Calculated properties

When Nb5Fe [P4/mmm] is calculated with LDA, the magnetic moment is 0.04 μ_B/atom.